compound & symmetry & system & functional & remark & result \\
\hline
entrance complex for the TaF$_4$ + SiH$_3$F abstraction channel of the gas-phase TaF$_5$ + SiH$_3$ reaction & - & doublet & ωB97M-V//ωB97X-D3(BJ) & not checked against measurements; strong spin-orbit coupling is left out & relative enthalpy ΔH at 298 K (isolated reactants taken as zero) -15.7 kJ/mol \\
gas-phase reaction Mo(OH)5 → Mo(OH)4 + OH & - & - & a collision-limit estimate on ωB97M-V//PBE0-D3(BJ) & not checked against measurements & upper bound on log10(k∞/s⁻¹) at 200 °C -18.9; upper bound on log10(k∞/s⁻¹) at 300 °C -12.3; upper bound on log10(k∞/s⁻¹) at 400 °C -7.7 \\
β-Ga$_2$O$_3$ & C2/m & Cu$_{\mathrm{Ga}}$, on the Ga site with 6 O neighbours at a mean 2.00 Å, net spin 2 μB at charge 0 and 1 μB at charge -1 & HISS & the host also self-traps holes; such values missed their lab check & vertical emission energy for radiative hole capture at charge state -1 1.24 eV; Franck-Condon photoionization energy for hole release from charge 0 3.41 eV \\
vacancy of Mo beside O on S's site in free-standing monolayer 2H-MoS2 & - & - & r2SCAN+rVV10 with spin–orbit coupling & such values missed their lab check & (+1/0) donor level above the valence band -0.11 eV; (+1/0) donor level below the conduction band 1.84 eV; (+1/0) charge transition level relative to the vacuum level -6.24 eV; (0/-1) acceptor level above the valence band 0.93 eV; (0/-1) acceptor level below the conduction band 0.80 eV; (0/-1) charge transition level relative to the vacuum level -5.19 eV \\
substrate-free HfO$_2$ film 6 cation layers thick, cut parallel to the (001) plane of the tetragonal P42/nmc crystal & - & indexed on a 3.6 × 3.6 × 5.2 Å cell, with 1 × (O replaced by NH) on each face per 25 Å² cell & LDA on r2SCAN+rVV10 geometries & not checked against measurements; it may have no barrier to the lower form; only metastable & surface energy per unit area (mean of both faces, relative to the crystal and free NH3 and H2O at 0 K) 2.3 J/m^2; energy with respect to the bulk monoclinic (P21/c) phase and isolated NH$_3$ and H$_2$O molecules at 0 K 725.9 meV per cation; E$_{sub}$ per O replaced by NH (referenced to the clean slab, NH$_3$ consumed, H$_2$O formed, negative if favored) 0.894 eV \\
FeB-type TiSi & Pnma & r2SCAN structure, axes b < c < a & DFT-r2SCAN & - & v$_F$ (Fermi-surface average) 3.92 ×10⁵ m/s \\
CuAl2 & I4/mcm & Mo-O pair (Mo on Al's site and interstitial O), θ phase structure, 96-site supercell, 3.88 Å apart, sharing no host neighbours, O beside 4 Al & RPBE on rescaled r2SCAN geometries & not checked against measurements; the interaction reaches far, so further shells and periodic images may matter & binding energy (positive for attraction) -0.077 eV \\
low quartz (SiO$_2$) & - & P$_{\mathrm{Si}}$–B$_{\mathrm{Si}}$ center, charge +1, spin 1/2, about C1 symmetry, nucleus: P with 4 O at 1.51 to 1.54 Å, part of the defect, 3.87 Å from the atom with the most spin & DFT-HSE06 & the isotropic part lacks core polarization & isotropic hfcc a(³¹P) -2.82 MHz; anisotropic part of the ³¹P hyperfine tensor, (A∥ − a$_{iso}$)/2 0.38 MHz \\